Computed values

crystal & symmetry & case & method & remark & result \\
\hline
α-cristobalite SiO2(101) at a hydroxyl coverage of 4.9 nm⁻² (one OH per silanol Si) & - & reaction O-H* + Ti(C5Me5)(OMe)3 → O-Ti(OMe)3* + C5Me5H (first ligand exchange), 1.63 nm² supercell & HSE06-D3(BJ)//r2SCAN+rVV10 & r2SCAN+rVV10 missed its lab check on barriers & activation energy from the adsorbed state 1.42 eV; TS energy relative to isolated reactants 0.03 eV; reverse barrier height measured from the adsorbed product state 0.85 eV \\
Ge dangling bond bonded to two Si atoms and one Ge atom near the interface between SiO2 and fully relaxed Si0.5Ge0.5(001) & - & 0.9 Å into the Si0.5Ge0.5 from interface 1, total charge 0, reaction: Ge-H + H′2 → Ge-H′ + HH′ & RPBE & one path at one site in one model; the same calculation in HSE06 missed its lab check & initial-state energy relative to the isolated neutral passivated site and gas-phase H2 0.20 eV; FS energy vs. lone neutral passivated center and H2(g) 0.20 eV \\
bare (0001) surface of α-Al2O3 & - & ordered monolayer of the thiol C18H38S (R-SH → RS* + H*, R = octadecyl, H* on a surface anion) & BEEF-vdW on rev-vdW-DF2 geometries & not checked against measurements; a small difference, which magnifies errors & grafting energy per additional molecule between grafting densities of 2.56 and 3.41 nm⁻² (negative = favourable) -2.4 eV; grafting energy per additional molecule between grafting densities of 3.41 and 5.11 nm⁻² (negative = favourable) -1.4 eV \\
wet-etch step in which HF in water breaks the Zn-Se bond of the ZnSe cluster model Zn(OH)(H2O)2-SeH & - & 3 additional explicit waters, etchant concentration 1 mol/L, via initial coordination of the entering group to the metal & PBE0-D3(BJ)/SMD//B3LYP-D4 & this method missed its lab check; includes the metal's uptake of water; the metal may hold too few waters & ΔG(separated reactants → reactant complex) at 25 °C -40.4 kJ mol⁻¹; Gibbs free energy change at 25 °C from the separated reactants to transition state 1 (Zn-F bond-forming step) -6.2 kJ mol⁻¹; intermediate free energy referenced to the free reactants (bond not yet broken, entering group other than water bonded to the metal, 25 °C) -43.4 kJ mol⁻¹; ΔG of TS2 vs. separated reactants (Zn–Se cleavage, 25 °C) 15.8 kJ mol⁻¹; free energy of the product complex with respect to the isolated reactants at 25 °C 7.2 kJ mol⁻¹ \\
CuAu-type GaInAs2 & - & complex of a zinc-for-gallium substitution and a tin-for-indium substitution, ordered alloy, lowest-energy configuration for each charge state & r²SCAN & not checked against measurements & lowest principal elastic dipole moment at charge 0 (positive sign: defect expands the lattice) -0.8 eV; P_2 (q = 0), elastic dipole tensor eigenvalue with P_1 ≤ P_2 ≤ P_3 (positive for expansion) 0.3 eV; elastic dipole tensor, max. principal value (q = 0, > 0 for expansion) 0.3 eV \\
rutile GeO2 & - & Ar(i) migration, path: the lowest for long-range travel along one line, charge 0 & HSE & not checked against measurements & lowest principal value of the elastic dipole difference, saddle point minus orientation-averaged ground state (positive = expansive) -6.7 eV; middle eigenvalue of ΔP = P_saddle − ⟨P_ground state⟩, with ⟨ ⟩ the average over orientations (positive for lattice expansion) 2.3 eV; largest eigenvalue of ΔP_ij = P_ij(saddle) − ⟨P_ij(ground state)⟩ averaged over orientations (positive for lattice expansion) 10.8 eV \\
a-InGaZnO (In:Ga:Zn = 2:3:1) & - & O atom (bonded to 1 In and 2 Ga; 3.60 Å from the defect) at an O vacancy (charge 0; the missing O was bonded to 1 In and 2 Ga; nearest metals Ga at 1.6 Å, Ga at 1.6 Å, In at 2.3 Å, Ga at 3.5 Å and Ga at 3.8 Å) & r²SCAN & such values missed their lab check; a learned potential made the glass & ¹⁷O QCC (C_Q) 4.29 MHz; η_Q 0.68 \\
clean Mo(110) & - & gain peak (mostly the C-H stretch of CH3 bonded to two Mo and Pt) in the infrared difference spectrum (after less before, reacting groups only, field normal to the surface, 20 cm-1 line width) of the step Pt(MeCp)Me3 → Pt(MeCp)Me2* + Me*, cell area 1.1 nm² & r2SCAN+rVV10 & not checked against measurements; other bonds also changed, which the equation doesn't show; the product may have lower forms & IR intensity gain per cell, expressed as a single line of equal peak height 1.1 km/mol \\
Si(111), with one F on each top Si atom, after adsorbing 1.7 F per nm² & - & 1.15 nm² cell & HSE06//r2SCAN+rVV10 & a rebuilt layer, which a real surface needn't reach; r2SCAN+rVV10 missed its lab check on level shifts & highest occupied state of the slab's upper half relative to the vacuum level -7.12 eV; conduction band minimum of the slab's upper half relative to vacuum -5.45 eV \\
gas-phase dissociation Hf(NMe2)3(SMe)⁻ → Hf(NMe2)3⁻ + SMe & - & - & ωB97M-V//ωB97X-D3(BJ) & not checked against measurements; the ion is at best metastable & dissociation energy at 0 K 3.64 eV \\
(0001)-oriented wurtzite-phase ZnO, surface-hydroxylated to 5.6 bridging OH groups/nm² & - & Sn atom (in Br3Sn; bonded to 3 Br, and to 2 O of the surface) of the adsorbed product of the step O-H* + SnBr4 → O-SnBr3* + HBr, adsorption density 0.92 nm⁻² & r2SCAN on r2SCAN+rVV10 geometries & the slab has an unscreened polarization field; the product may have lower forms; less sure, as electrons probably drifted into a level that the hole pulls down & QTAIM charge of Sn in the presence of the core hole, including the hole's charge 2.17 e; Bader electrons gained by the adsorbate upon core-hole creation (overestimates the charge transfer) 0.42 \\
a-InGaZnO (In:Ga:Zn = 1:1:2) & - & Ga atom (bonded to 4 O; 3.81 Å from the defect) at an O vacancy holding two H (charge +2; as one H on metal and a hydroxyl; the missing O was bonded to 1 Ga and 2 Zn; nearest metals Ga at 1.9 Å, Zn at 2.0 Å, Zn at 2.5 Å, Ga at 3.3 Å and Zn at 3.4 Å) & LAK on r2SCAN geometries & such values missed their lab check; a learned potential made the glass & ⁷¹Ga NMR quadrupolar coupling parameter C_Q 10.0 MHz \\
AlRh & Pm-3m, #221 & freestanding (111) thin film (t = 0.43 nm), 5-atomic-layer slab, Al termination on both surfaces, 300 K, current ∥ [1-21] & PBEsol on rescaled r2SCAN geometries & not checked against measurements & ballistic conductance per unit width at E − E_F = -0.2 eV 6.16 G₀/nm; ballistic conductance per unit width at E − E_F = -0.1 eV 4.46 G₀/nm; ballistic conductance per unit width at E − E_F = +0.1 eV 4.11 G₀/nm; ballistic conductance per unit width at E − E_F = +0.2 eV 3.32 G₀/nm \\
*Ta(CH3)3Cl2 decomposition to *Ta(CH3)2Cl2 + *CH3 over the Al-terminated (110) facet of Al3Ta already covered by 17.2 H adatoms per nm² & - & surface cell area 1.4 nm² & harmonic transition-state theory on r2SCAN+rVV10//rev-vdW-DF2 & the same calculation in rev-vdW-DF2 missed its lab check on clean surfaces' barriers; the surface itself rearranges; the layer rearranges into a higher form than its reference, and a lower one may exist; the search may have missed a lower arrangement of the layer; may include a further rebuilding of the surface; any barrier to entering the layer is left out; only an estimate, as no saddle converged; may be too fast, as any rise to the separated fragments isn't counted; DFT didn't follow the whole path & common logarithm of the reaction probability per surface collision from the gas phase at 300 °C, layer blocking not included -8.7 \\
a-InGaZnO (In:Ga:Zn = 1:3:2) & - & O atom (bonded to 1 In and 2 Ga; 3.38 Å from the defect) at an O vacancy (charge +2; the missing O was bonded to 2 Ga; nearest metals Ga at 1.6 Å, Ga at 2.7 Å, Zn at 2.8 Å, Ga at 3.1 Å and In at 3.5 Å) & r²SCAN & not checked against measurements; a learned potential made the glass; includes a lasting rearrangement of the glass; without the cell's charged background, about 0.2 eV higher per unit of positive charge; with the core hole its sign may differ & O 1s XPS binding energy shift (initial-state approximation) referenced to the mean of all O sites in the defect-free film -0.13 eV; initial-state contribution to the O 1s binding energy shift, referenced to the same atom with no defect present -0.13 eV \\
monoclinic ZrO2 & P21/c, #14 & complex of a nitrogen-for-oxygen substitution and an aluminum-for-zirconium substitution, charge -1, spin 1/2, on the O site with 3 Zr at a mean 2.09 Å, about C1 symmetry, nucleus: N with 1 Al at 2.00 Å and 2 Zr at 2.20 to 2.22 Å, part of the defect and with the most spin & r2SCAN on HSE06 geometries & this charge is never the stable one; in a test radical the isotropic part was over 25% off the all-electron value & ¹⁴N isotropic hyperfine coupling constant 44.9 MHz; nitrogen-14 anisotropic hyperfine parameter (A∥ − a)/2 37.4 MHz \\